PdCu$_3$Zn$_4$ (I4/mmm) by r²SCAN -> resistivity times mean free path along worst axis 13.1 ×10⁻¹⁶ Ω m²
Ti$_6$GaP$_2$ (P$\bar{6}$2m) by r²SCAN -> resistivity times mean free path along worst axis 47.8 ×10⁻¹⁶ Ω m²
Ca2MgIr4P3 (P-4m2) by r²SCAN -> resistivity times mean free path along worst axis 23.8 ×10⁻¹⁶ Ω m²
TlCrBrCl$_2$ (P4/mmm) by r²SCAN+U+rVV10 -> resistivity times mean free path along worst axis 55.4 ×10⁻¹⁶ Ω m², spin polarisation of current 100 %
La$_3$V$_2$N$_6$ (I4/mmm) by r²SCAN -> resistivity times mean free path along worst axis 216 ×10⁻¹⁶ Ω m²
Ca$_3$Co$_2$Ga$_3$ (C2/m) by r²SCAN -> resistivity times mean free path along worst axis 58.7 ×10⁻¹⁶ Ω m²
NbMnNi2 (P4/mmm) by r²SCAN -> resistivity times mean free path along worst axis 16.2 ×10⁻¹⁶ Ω m², spin polarisation of current -51 %
LaYRhCu (Amm2) by r²SCAN -> resistivity times mean free path along worst axis 22.5 ×10⁻¹⁶ Ω m²
Mg$_2$ZrAl (P4/mmm) by r²SCAN -> resistivity times mean free path along worst axis 23.1 ×10⁻¹⁶ Ω m²
Sr$_2$Co$_2$CP$_2$ (C2/m) by r²SCAN -> resistivity times mean free path along worst axis 56.1 ×10⁻¹⁶ Ω m²
Y$_5$In$_4$ (P6$_3$/mcm) by r²SCAN -> resistivity times mean free path along worst axis 58.3 ×10⁻¹⁶ Ω m², spin polarisation of current 3 %
Nb$_3$ZnC$_2$ (P6$_3$/mmc) by r²SCAN -> resistivity times mean free path along worst axis 32.4 ×10⁻¹⁶ Ω m²
Y3Au2Zn9 (Immm) by r²SCAN -> resistivity times mean free path along worst axis 25.9 ×10⁻¹⁶ Ω m²
ScMg$_2$Au (Cmcm) by r²SCAN -> resistivity times mean free path along worst axis 15.3 ×10⁻¹⁶ Ω m²
Ca$_2$LaRu (Pnma) by r²SCAN -> resistivity times mean free path along worst axis 51.4 ×10⁻¹⁶ Ω m², spin polarisation of current 4 %
Mg3Ir4Ge4 (Immm) by r²SCAN -> resistivity times mean free path along worst axis 24.1 ×10⁻¹⁶ Ω m²
In$_4$As$_3$S (I$\bar{4}$2m) by r²SCAN+rVV10 -> resistivity times mean free path along worst axis 35.1 ×10⁻¹⁶ Ω m²
RuZn$_5$ (Cmmm) by r²SCAN -> resistivity times mean free path along worst axis 18.0 ×10⁻¹⁶ Ω m²
Ce$_2$NiN$_2$ (I4/mmm) by r²SCAN -> resistivity times mean free path along worst axis 51.0 ×10⁻¹⁶ Ω m²
TiRh$_2$Pd (P4/mmm) by r²SCAN -> resistivity times mean free path along worst axis 9.20 ×10⁻¹⁶ Ω m²
BaZnGa2Sn (Imm2) by r²SCAN -> resistivity times mean free path along worst axis 47.0 ×10⁻¹⁶ Ω m²
Sr$_4$Pd$_3$Bi$_8$ (P$\bar{4}$m2) by r²SCAN+rVV10 -> resistivity times mean free path along worst axis 120 ×10⁻¹⁶ Ω m²
La3NiAu3 (Imm2) by r²SCAN -> resistivity times mean free path along worst axis 21.1 ×10⁻¹⁶ Ω m²
NiPTe (Pbcn) by r²SCAN+rVV10 -> resistivity times mean free path along worst axis 53.4 ×10⁻¹⁶ Ω m²